According to BLYP, BaZrN2 (P4/nmm, #129) (12 GPa) has a lowest optical phonon at the zone centre (negative if imaginary) of 87.55 cm⁻¹.